Simulation summary

Task: estimate the LAK on r2SCAN geometries result for a Ga atom (with a share of the trapped electrons; neighbours O at 1.86, 1.87 and 1.95 Å; nearest metal Zn at 2.64 Å; 1.52 Å from the defect) at an O vacancy (charge 0; the missing O was bonded to 1 In, 2 Ga and 1 Zn; nearest metals Ga at 1.5 Å, Zn at 1.7 Å, Ga at 2.4 Å, In at 2.5 Å and In at 3.5 Å) in amorphous InGaZnO4 (cooled at 270 K/ps) (remark: such values missed their lab check; a learned potential made the glass).
Answer: gallium-71 quadrupolar coupling C_Q 17.8 MHz and EFG asymmetry parameter η 0.17